DFT results

Hf5In5Ru8(001) [C2/m, #12] by DFT (r2SCAN) -> workfunction 3.36 eV
ScZr2SnN2 [P63/mmc], (10-10) surface by DFT (r2SCAN) -> workfunction 3.29 eV
V5B6 [Pmma], (018) surface by DFT (r2SCAN) -> workfunction 4.71 eV
B2C14CsLi(0001) [P-6m2, #187] by DFT (r2SCAN) -> workfunction 1.25 eV
CaGe3Ni(110) [Pm-3n, #223], spin polarization neglected by DFT (r2SCAN) -> workfunction 3.53 eV
C3Hf3NV(100) [I4132, #214] by DFT (r2SCAN) -> workfunction 3.34 eV
Os10Sc5Ta3Zr2(001) [C2/m, #12] by DFT (r2SCAN) -> workfunction 3.49 eV
N4O2Ti9(01-14) [P-3c1, #165] by DFT (r2SCAN) -> workfunction 3.04 eV
Be3Nb(11-26) [R-3m, #166] by r2SCAN+rVV10 -> workfunction 4.39 eV
BEr2RhSi2(112) [Fddd, #70] by r2SCAN+rVV10 -> workfunction 4.14 eV
Hf2Si2Ta(211) [P4/mbm, #127] by DFT (r2SCAN) -> workfunction 4.07 eV
InNTi2 MAX phase(10-11) by DFT (r2SCAN) -> workfunction 4.02 eV
YCo4B [P6/mmm], (11-22) surface by DFT (r2SCAN) -> workfunction 3.95 eV
AgAl6Au2(10-10) [P-3m1, #164] by DFT (r2SCAN) -> workfunction 4.10 eV
HNi2Pt2(0001) [R-3m, #166] by DFT (r2SCAN) -> workfunction 5.34 eV
Mo3Ge2Si4 [Immm], (011) surface by DFT (r2SCAN) -> workfunction 4.53 eV
LiHf2Ti4C3S6 [C2/m], (001) surface by DFT (r2SCAN) -> workfunction 4.50 eV
Mn3Os2Si(100) [Immm, #71] by DFT (r2SCAN) -> workfunction 4.65 eV
Co2Ga7Mg3(11-1) [C2/c, #15], spin polarization neglected by DFT (r2SCAN) -> workfunction 3.68 eV
Ni2Se3Ta(10-1) [P21/m, #11] by r2SCAN+rVV10 -> workfunction 5.08 eV
Ga2Ir5Sr2(10-17) [R-3m, #166] by DFT (r2SCAN) -> workfunction 3.58 eV
Ga3Li2Ni2(010) [C2/m, #12], spin polarization neglected by DFT (r2SCAN) -> workfunction 3.08 eV
NiPtP6 [C2/m], (010) surface by DFT (r2SCAN) -> workfunction 5.29 eV
Fe6Ga(11-20) [R-3m, #166] by DFT (r2SCAN) -> workfunction 4.73 eV
Zr4ON3 [Pm-3m], (110) surface by DFT-PBEsol -> workfunction 2.71 eV
Al2GeTi(110) [I4/mmm, #139] by DFT (r2SCAN) -> workfunction 4.04 eV
MnGaGe [P4/nmm], (100) surface by DFT (r2SCAN) -> workfunction 4.21 eV
CoNi7Si8(010) [P-1, #2], spin polarization neglected by DFT (r2SCAN) -> workfunction 4.69 eV
Bi2In2Se5 [P-3m1], (0001) surface by r2SCAN+rVV10 -> workfunction 4.79 eV
Pd5Ti2(110) [C2/c, #15] by DFT (r2SCAN) -> workfunction 4.41 eV
V3CP [Cmcm], (130) surface by DFT (r2SCAN) -> workfunction 4.33 eV
BNiW(013) [Pnma, #62], spin polarization neglected by DFT (r2SCAN) -> workfunction 4.85 eV